DFT results

Formula, Symmetry, System, Functional, Calculated band gap [eV]
AlCuV, -, "(001) slab, approximately 8 Å thick", WC, 0.00
PdYMg2(001) surface, #63, 4.1 Å slab, HSE06, 0.00
WTa2Ge3Si3(001) surface, #5, 6.6 Å slab, r2SCAN+D3(BJ), 0.00
CuMgCa(100) surface, #57, 5.7 Å slab, HSE06, 0.00